- interstitial O in amorphous In-Zn-O with an In/Zn atomic ratio of 1/2, mean over sites, Fermi level at the conduction band minimum, against ½O2: HSE06 (relaxed in HSE06) (remark: a learned potential made the glass; not checked against measurements, and a related check on crystals missed) formation energy of the defect in the 0 charge state 0.75 eV, formation energy of the defect in the -1 charge state 0.51 eV, formation energy of the defect in the -2 charge state -0.60 eV
- Cl on O's site in amorphous In-Ga oxide (In:Ga = 1:2), at an O site originally bonded to Ga at 1.83 Å, In at 2.06 Å, In at 2.15 Å, Fermi level at the conduction band minimum, against ½Cl2 and ½O2: DFT (r2SCAN) (remark: a learned potential made the glass; not checked against measurements; one site in one model) formation energy of the defect in the +1 charge state 1.96 eV
- COOH adsorbate on a Mo/Si-terminated (110) slab of tetragonal MoSi2: optB88-vdW//rev-vdW-DF2 (remark: the same calculation in rev-vdW-DF2 missed its lab check) ΔEf (vs. H2O(g), CH4(g), H2(g)) 1.03 eV
- F_i in a-In-Ga-Zn-O (In:Ga:Zn = 2:1:1), at a site where it rests at charge -1 as a fluoride ion, with F bonded to In at 2.26 Å, In at 2.44 Å, In at 2.47 Å, Fermi level at the conduction band minimum, against ½F2: hybrid DFT (HSE06) (remark: a learned potential made the glass; not checked against measurements; one site in one model) formation energy of the defect in the -1 charge state -2.84 eV
- an interstitial O2 molecule in amorphous In-Zn oxide (In:Zn = 1:1), at a site beside a void where it rests at charge 0 as a triplet O2 molecule, with O bonded to Zn at 2.39 Å, and O bonded to Zn at 2.46 Å, Fermi level at the conduction band minimum, against O2 gas: HSE06 (relaxed in HSE06) (remark: a learned potential made the glass; not checked against measurements, and a related check on crystals missed; without dispersion; one site in one model) formation energy of the defect in the 0 charge state 1.42 eV, formation energy of the defect in the -1 charge state 0.78 eV
- self-trapped holes (a peroxide at charge +2) in amorphous Ga-Zn oxide (Ga:Zn = 5:1), on atoms within a few Å of an O site at the top of the valence band, originally bonded to Ga at 1.83 Å, Ga at 1.84 Å, Zn at 2.01 Å, Fermi level at the conduction band minimum, against the perfect film: DFT (r2SCAN) (remark: a learned potential made the glass; not checked against measurements, and a related check on crystals missed; one site in one model) formation energy of the defect in the +2 charge state 4.77 eV
- RhCl adsorbed on Rh(111): r2SCAN+rVV10//rev-vdW-DF2 (remark: the same calculation in rev-vdW-DF2 missed its lab check; the slab's lower magnetic state isn't used) E_f [reference phases: Rh(s), HCl(g), H2(g)] 0.11 eV
- substitutional H on an O site (H_O) in amorphous InGaZnO4 quenched at 270 K/ps, mean over 5 sites with 1 In + 1 Ga + 2 Zn around the site, Fermi level at the conduction band minimum, against ½O2 and ½H2: hybrid DFT (HSE06) (remark: a learned potential made the glass; not checked against measurements; some of its traps are shallow in r2SCAN, and may ionise in a larger cell) formation energy of the defect in the -1 charge state 4.48 eV